Simulation summary

## delta-Pd2Al3 (P-3m1)
PBE results
DOS near E_F (about ±0.2 eV): 0.242 states/eV per atom

## half-Heusler TaRuSb, vanadium-for-Ta substitution, 1 out of 8
PBEsol results
remark: doubtful
energy of substitution: 0.55 eV

## SnGeBi4Se8 (Cm, no. 8)
HSEsol results
computed bandgap: 0.21 eV

## Li5TaO5 (C2/m, no. 12), Ta_Li⁰ center (site 2 of 3), 33-atom host supercell, chemical potentials taken from the elemental phases
r2SCAN results
remark: doubtful: it includes the strain energy of another functional's geometry
formation energy: 4.54 eV

## (110)-oriented PtNiSi2 surface (P4mm, no. 99), 4.6 Å thick layer
PBEsol results
WF: 5.00 eV

## ordered Ta0.8Nb0.2C (C2/m, no. 12), B_C center (next to 6 Ta), 1 out of 15
PBE results
energy of substitution: 0.03 eV

## (010)-oriented CaZrSi2 surface (Amm2, no. 38), 10.2 Å thick layer
PBE results
computed bandgap: 0.00 eV

## fluorite-type cobalt disilicide
PBE results
cell parameter a: 5.360 Å
experiment: a = 5.35 Å (C1)

## ordered GeS0.5Se0.5 (P2_1/m, no. 11), 2D sheet, 4 monolayers
LDA results
electron affinity (EA): 3.90 eV

## ordered Sn0.5Si0.5O2 (C222_1, no. 20)
PBEsol results
remark: doubtful
direction-averaged hole mass m_h (harmonic mean): 4.046 mₑ

## (110)-oriented zinc blende mercury selenide surface, 6.5 Å thick layer
HSE06 results
ionization potential: 5.79 eV
experiment: HgSe (F-43m): ionisation energy 5.8 eV (photoelectric threshold)

## 4H-SiC (P63mc), neutral C interstitial, 72-atom cell, Si-rich
r2SCAN+rVV10 results
remark: doubtful: it includes the strain energy of another functional's geometry
formation energy: 7.33 eV

## (100)-oriented ordered InP0.6Sb0.4 surface (Imm2, no. 44), 8.6 Å thick layer
PBEsol+D3(BJ) results
electron affinity (EA): 3.71 eV

## ordered Ge0.3Si0.7 (C2, no. 5), V_Si⁰ center (site 3 of 4), Ge-rich environment, 30 atoms per supercell
PBE results
formation energy: 3.23 eV

## ordered CsI0.75Br0.25 (Im-3m, no. 229)
HSE06 results
computed maximum gap around the Fermi energy: 4.768 eV
computed HOMO-LUMO energy gap ΔE_HL: 4.768 eV

## (001)-oriented fcc indium surface, 9.2 Å thick layer
r2SCAN+D4 results
DOS near E_F (about ±0.2 eV): 0.417 states/eV per atom

## VMoN2 (P-3m1, no. 164), Vac_Mo⁰ center, 36-atom host supercell, chemical potentials taken from the elemental phases
PET-OMat-S (machine-learned potential) results
formation energy: 1.50 eV

## YHf3 (Imm2)
PBEsol results
mean atomic volume: 23.2 Å³ per atom

## Cu3Al2 (C2/m), (001) surface, 12.7 Å film
PBEsol results
DOS near E_F (about ±0.2 eV): 0.300 states/eV per atom

## Nb4CN4 (I4/m, no. 87)
PBEsol results
density: 7.177 g/cm^3
mean distance to the closest neighbouring atom: 2.100 Å
cell parameter a: 6.945 Å
c lattice constant: 4.218 Å
average distance between N and its 4 nearest neighbours: 2.151 Å
average distance between C and its 4 nearest neighbours: 2.085 Å

## ordered In0.5Ga0.5S (P-3m1, no. 164), 2D sheet, 3 monolayers
PBE+D3(BJ) results
cleavage energy: 0.29 J/m²

## (110)-oriented ordered TiGa0.5Al0.5 surface (Pmmm, no. 47), 11.6 Å thick layer
RPBE results
computed bandgap: 0.00 eV

## ordered Zr0.5Ti0.5S3, 2D sheet
PBEsol results
average electron effective mass: 0.55 mₑ

## (0001)-oriented Na3As-type sodium antimonide surface, 19.1 Å thick layer
MACE-MPA-0 (machine-learned potential) results
E_surf: 0.25 J/m²

## Zn4SeTe3 (R3m), neutral Zn vacancy (site 4 of 4), 32-atom cell
PBE results
average outward displacement of the defect's nearest neighbors: -0.162 Å
maximum displacement of a host atom from its unrelaxed position: 0.224 Å

## Ga4Al2P3As3 (P3m1)
HSE06 results
computed maximum gap around the Fermi energy: 1.678 eV
computed HOMO-LUMO energy gap ΔE_HL: 1.678 eV

## SnSSe (P21/m), sheet, 2 layers
PBE+D3(BJ) results
ionization potential: 6.04 eV

## CoPAs2Cl2 (C2), sheet, 2 layers
rev-vdW-DF2 results
cleavage energy: 0.24 J/m²

## (11-20)-oriented wurtzite boron nitride surface, 5.1 Å thick layer
PBE results
electron affinity (EA): 2.62 eV
experiment: BN (cubic, F-43m): electron affinity -0.3 eV

## (11-20)-oriented CoCu surface (P-6m2, no. 187), 7.4 Å thick layer
PBEsol results
net magnetic moment μ: 0.80 μ_B/atom

## Sn5ZnO6 (Pm, no. 6), 2D sheet, 2 monolayers
LDA results
remark: doubtful
ionization potential: 4.60 eV

## PbCdTeSO6 (Pm, no. 6)
PBEsol results
mean atomic volume: 15.0 Å³ per atom